Simulation summary

trigonal In2AlNAs2 (space group P3m1) / SG4 / computed E_gap: 0.00 eV
orthorhombic Sc6AlN7 (space group Immm), biaxially strained by -1.6% in the (001) plane / GGA-PBEsol / softest optical mode frequency at q = 0 (negative if unstable): 150.0 cm⁻¹